Q: What does r²SCAN+rVV10//rev-vdW-DF2 give for SiCl2 on the Si-terminated (111) surface of CoSi2 precovered with 10.8 O/nm² (cell cross-section 1.12 nm^2) (remark: the same calculation in rev-vdW-DF2 missed its lab check on clean surfaces; the surface itself rearranges; the layer rearranges into a lower form than its reference; an adsorbed state may be short-lived; the layer has a lower arrangement that the search missed; may include a further rebuilding of the surface)?
A: The chemisorption or physisorption energy (negative if bound) is -1.89 eV and the shift in adsorption energy vs. the clean surface (positive if weaker) is 0.85 eV.

Task: estimate the rev-vdW-DF2 result for CH3NH2 adsorbed on the Ru(0001) surface (remark: this method missed its lab check).
Answer: chemisorption or physisorption energy (negative if bound) -1.38 eV and ΔE_form with CH4, NH3 and H2 gases as the energy reference -0.34 eV

Q: What does r²SCAN+rVV10 give for OH adsorbed on hydroxylated monoclinic ZrO2(-111), with 4.5 bridging OH per nm² (coverage 0.75 per nm², intact) (remark: not checked against measurements)?
A: The E_slab+ads − E_slab − E_ads,free is -1.64 eV.

Q: What does RPBE-D3//r²SCAN+rVV10 give for pyrrolidine adsorbed on α-cristobalite SiO2(101) with 4.9 single silanols per nm² (not dissociated, surface concentration 0.61E14 cm-2) (remark: the same calculation in r2SCAN+rVV10 missed its lab check)?
A: The E_slab+ads − E_slab − E_ads,free is -0.97 eV.